Calculated properties

We ran r2SCAN meta-GGA on B diffusion along the Σ11 (113)[1-10] symmetric tilt grain boundary in bcc Mo (remark: this method missed its lab check) and found that its ΔE_sub of B relative to the most stable B state there is 1.35 eV and its energy of interstitial B above the most favourable B configuration there is 0.00 eV. When B diffusion along the Σ3 (112)[1-10] symmetric tilt grain boundary in fcc Ir is calculated with DFT (PBEsol) (remark: the same calculation in r2SCAN missed its lab check), the ΔE_sub of B relative to the most stable B state there is 1.14 eV and the energy of interstitial B above the most favourable B configuration there is 0.00 eV. We ran DFT (PBEsol) on B diffusion along the coincidence interface of Mo(001) with TiN(001) (8:9 lattice match, 45° rotation, strains of -0.7% and -0.7% in TiN) (remark: the same calculation in r2SCAN missed its lab check; an idealized interface) and found that its ΔE_sub of B relative to the most stable B state there is 0.00 eV and its energy of interstitial B above the most favourable B configuration there is 0.08 eV.